DFT results

| Compound | Symmetry | System | Functional | Remark | E_vac − EF [eV] |
|---|---|---|---|---|---|
| NiMg (10-10) surface | P6₃/mmc | 12.9 Å slab | r²SCAN | - | 3.94 |
| Zn₂Ag₂La (100) surface | I4/mmm | 8.5 Å slab | r2SCAN+SOC | - | 3.52 |
| Sc6GeTe5 | C2/m | (100) surface, 10.0 Å film | r²SCAN | - | 3.39 |
| C14 LuMg₂ (10-10) surface | - | 15.4 Å slab | HSE | - | 3.42 |
| Al₈Ti (001) surface | I4/mmm | 5.8 Å slab | GAM | - | 4.15 |
| BiBaS₂F (100) surface | P4/nmm | 6.3 Å slab | r2SCAN+SOC | doubtful: this method may have relaxed the cell to another structure than the given one | 4.33 |
| GaPdY₂ (110) surface | Fm-3m | 9.9 Å slab | DFT-LDA | - | 3.56 |
| In₃PdSc₄ (110) surface | P4/mmm | 4.6 Å slab | HSEsol | - | 3.62 |
| Cu₂NpGe₂ (100) surface | I4/mmm | 8.0 Å slab | EV93 | - | 3.53 |
| GaCu₂Ca₂ | - | (100)-oriented film, about 8 Å thick, with barium in place of the outermost calcium | r²SCAN | - | 2.12 |
| L12 Ni₃Mn (311) surface | - | 5.3 Å slab | HISS | doubtful | 4.00 |
| BiAgMg (110) surface | F-43m | 21.1 Å slab | GGA-PBEsol | - | 4.07 |